Q: What does r2SCAN meta-GGA give for HfO2: monoclinic HfO2 with 3 H added, in charge state +1, structure a3944b?
A: The ΔE vs. initial structure is -1.31 eV.